Computed values

AlTiCe2O6 (P4/mmm, No. 123) by GGA-PBEsol → total magnetic moment per atom 0.30 μ_B/atom
Co2Mo (Fd-3m, No. 227) by LDA (VWN) → total magnetic moment per atom 0.21 μ_B/atom
Ni2PtCo2Fe5 (P4/mmm, No. 123), under 6 GPa pressure by GGA-PBEsol → total magnetic moment per atom 1.90 μ_B/atom
MnPbCl6 (Pmma, No. 51) by HSE03 → total magnetic moment per atom 0.50 μ_B/atom
FeSrO2 (P4/mmm, No. 123), in the unit cell of CaFeO2 by GGA-PBE → total magnetic moment per atom 0.78 μ_B/atom
SnRuSr2O6 (P4/mmm, No. 123) by HSE06 → total magnetic moment per atom 0.20 μ_B/atom
SnMnO3 (R3c, No. 161) by GGA-PBE (remark: not the ground state) → total magnetic moment per atom 0.99 μ_B/atom
Ag3Fe3Se4 (Cm, No. 8) by revTPSS → total magnetic moment per atom 1.05 μ_B/atom
Re3Mn3In2C2 (Pmmm) by GGA-PBE (remark: not the ground state) → total magnetic moment per atom 0.72 μ_B/atom
CoCsCl3 (P6_3/mmc, No. 194) by GGA-PBE → total magnetic moment per atom 0.60 μ_B/atom
Mn2Te3 (R-3c), +0.8% biaxial strain in the (0001) plane by r²SCAN → total magnetic moment per atom 0.00 μ_B/atom
CoRb2C2O6 (Fdd2, No. 43) by PBE+U → total magnetic moment per atom 0.00 μ_B/atom